Simulation summary

Calculations on Sc₃Ni₂Ge₃ [Cmcm] with DFT-r2SCAN yield an ε2^inter(3 eV) of 14 and an ε2^inter(5 eV) of 10.

Calculations on Pt₂HfIn [P6₃/mmc] with DFT-r2SCAN yield an ε2^inter(3 eV) of 17 and an ε2^inter(5 eV) of 9.8.

Calculations on TiMnCoGa [Pmmm] with DFT-r2SCAN yield an ε2^inter(3 eV) of 21 and an ε2^inter(5 eV) of 9.6.

Calculations on CaReN₂ [P4/mmm] with DFT-r2SCAN yield an ε2^inter(3 eV) of 8.9 and an ε2^inter(5 eV) of 2.9.

With DFT-r2SCAN, we obtain for Nb2V3Ni [R-3m] an ε2^inter(0.5 eV) of 103, an ε2^inter(0.75 eV) of 57, an ε2^inter(1 eV) of 40, an ε2^inter(1.25 eV) of 42, an ε2^inter(1.5 eV) of 38 and an ε2^inter(2 eV) of 34.

Calculations on Ba₅AgGa₂ [I4/mcm] with DFT-r2SCAN yield an ε2^inter(3 eV) of 5.3 and an ε2^inter(5 eV) of 3.8.

Calculations on NiPd₄AlP [P4/mmm] with DFT-r2SCAN yield an ε2^inter(0.5 eV) of 18, an ε2^inter(0.75 eV) of 28, an ε2^inter(1 eV) of 50, an ε2^inter(1.25 eV) of 86, an ε2^inter(1.5 eV) of 48 and an ε2^inter(2 eV) of 23.

Calculations on Hf₄ZrIn [C2/m] with DFT-r2SCAN yield an ε2^inter(0.5 eV) of 92, an ε2^inter(0.75 eV) of 59, an ε2^inter(1 eV) of 44, an ε2^inter(1.25 eV) of 34, an ε2^inter(1.5 eV) of 27 and an ε2^inter(2 eV) of 20.

Calculations on Nb₃WMo₄ [P4/mmm] with DFT-r2SCAN yield an ε2^inter(0.5 eV) of 26, an ε2^inter(0.75 eV) of 31, an ε2^inter(1 eV) of 31, an ε2^inter(1.25 eV) of 32, an ε2^inter(1.5 eV) of 33 and an ε2^inter(2 eV) of 20.

Calculations on Mg₆AlBi [Amm2] with DFT-r2SCAN yield an ε2^inter(3 eV) of 6.4 and an ε2^inter(5 eV) of 1.4.

With DFT-r2SCAN, we obtain for TiPd₆Te [P4/mmm] an ε2^inter(3 eV) of 19 and an ε2^inter(5 eV) of 6.9.

Calculations on BaGa2Ge2 [P-3m1] with DFT-r2SCAN yield an ε2^inter(0.5 eV) of 8.5, an ε2^inter(0.75 eV) of 5.5, an ε2^inter(1 eV) of 12, an ε2^inter(1.25 eV) of 21, an ε2^inter(1.5 eV) of 17 and an ε2^inter(2 eV) of 12.

Calculations on ZrGaAl [P6̄m2] with DFT-r2SCAN yield an ε2^inter(3 eV) of 17 and an ε2^inter(5 eV) of 14.

Calculations on Th2BeSiC [P21/m] with DFT-r2SCAN yield an ε2^inter(3 eV) of 12 and an ε2^inter(5 eV) of 7.3.

With DFT-r2SCAN, we obtain for LaCuGa6 [P4/mmm] an ε2^inter(3 eV) of 23 and an ε2^inter(5 eV) of 7.3.

Calculations on CaLaCuAu [F4̄3m] with DFT-r2SCAN yield an ε2^inter(0.5 eV) of 61, an ε2^inter(0.75 eV) of 45, an ε2^inter(1 eV) of 21, an ε2^inter(1.25 eV) of 11, an ε2^inter(1.5 eV) of 10 and an ε2^inter(2 eV) of 12.

Calculations on Au₄Ge₂Bi₃ [P1̄] with DFT-r2SCAN yield an ε2^inter(0.5 eV) of 110, an ε2^inter(0.75 eV) of 78, an ε2^inter(1 eV) of 62, an ε2^inter(1.25 eV) of 50, an ε2^inter(1.5 eV) of 42 and an ε2^inter(2 eV) of 28.

With DFT-r2SCAN, we obtain for MgHfAgAu [F4̄3m] an ε2^inter(0.5 eV) of 39, an ε2^inter(0.75 eV) of 48, an ε2^inter(1 eV) of 36, an ε2^inter(1.25 eV) of 29, an ε2^inter(1.5 eV) of 16 and an ε2^inter(2 eV) of 9.1.

Calculations on HfCu4Ag [F-43m] with DFT-r2SCAN yield an ε2^inter(3 eV) of 12 and an ε2^inter(5 eV) of 7.0.

Calculations on MgPdCuSi [F-43m] with DFT-r2SCAN yield an ε2^inter(0.5 eV) of 32, an ε2^inter(0.75 eV) of 5.8, an ε2^inter(1 eV) of 1.6, an ε2^inter(1.25 eV) of 0.77, an ε2^inter(1.5 eV) of 0.69 and an ε2^inter(2 eV) of 8.1.

With r²SCAN+rVV10, we obtain for SrIrSb₂ [Immm] an ε2^inter(3 eV) of 12 and an ε2^inter(5 eV) of 9.3.

With DFT-r2SCAN, we obtain for HfCoP [Pnma] an ε2^inter(0.5 eV) of 28, an ε2^inter(0.75 eV) of 26, an ε2^inter(1 eV) of 28, an ε2^inter(1.25 eV) of 34, an ε2^inter(1.5 eV) of 30 and an ε2^inter(2 eV) of 24.

With DFT-r2SCAN, we obtain for Sc₄RhAu₂Zn [R3̄m] an ε2^inter(0.5 eV) of 69, an ε2^inter(0.75 eV) of 35, an ε2^inter(1 eV) of 20, an ε2^inter(1.25 eV) of 12, an ε2^inter(1.5 eV) of 9.7 and an ε2^inter(2 eV) of 8.7.

With DFT-r2SCAN, we obtain for Sc5ZrIn4 [P4/mmm] an ε2^inter(0.5 eV) of 56, an ε2^inter(0.75 eV) of 40, an ε2^inter(1 eV) of 28, an ε2^inter(1.25 eV) of 21, an ε2^inter(1.5 eV) of 18 and an ε2^inter(2 eV) of 16.

Calculations on ZrCoAl5 [P4/mmm] with DFT-r2SCAN yield an ε2^inter(0.5 eV) of 19, an ε2^inter(0.75 eV) of 24, an ε2^inter(1 eV) of 16, an ε2^inter(1.25 eV) of 16, an ε2^inter(1.5 eV) of 19 and an ε2^inter(2 eV) of 16.

With r²SCAN+rVV10, we obtain for TlCuAsSe₃ [P2₁/m] an ε2^inter(3 eV) of 18 and an ε2^inter(5 eV) of 7.1.

With DFT-r2SCAN, we obtain for ZrAs [R3m] an ε2^inter(3 eV) of 16 and an ε2^inter(5 eV) of 9.6.

With DFT-r2SCAN, we obtain for Y2Cu2Sn [Cmmm] an ε2^inter(0.5 eV) of 61, an ε2^inter(0.75 eV) of 46, an ε2^inter(1 eV) of 29, an ε2^inter(1.25 eV) of 19, an ε2^inter(1.5 eV) of 17 and an ε2^inter(2 eV) of 12.

Calculations on HfRhIrGa [I4̄m2] with DFT-r2SCAN yield an ε2^inter(0.5 eV) of 9.8, an ε2^inter(0.75 eV) of 10, an ε2^inter(1 eV) of 11, an ε2^inter(1.25 eV) of 12, an ε2^inter(1.5 eV) of 12 and an ε2^inter(2 eV) of 16.

With DFT-r2SCAN, we obtain for ZrAg₂Zn₉ [R3̄m] an ε2^inter(3 eV) of 27 and an ε2^inter(5 eV) of 5.4.

With DFT-r2SCAN, we obtain for Y₂Zn₃Al [Cm] an ε2^inter(0.5 eV) of 67, an ε2^inter(0.75 eV) of 44, an ε2^inter(1 eV) of 35, an ε2^inter(1.25 eV) of 27, an ε2^inter(1.5 eV) of 25 and an ε2^inter(2 eV) of 14.

With DFT-r2SCAN, we obtain for ZrVSn [I4/mmm] an ε2^inter(3 eV) of 13 and an ε2^inter(5 eV) of 7.9.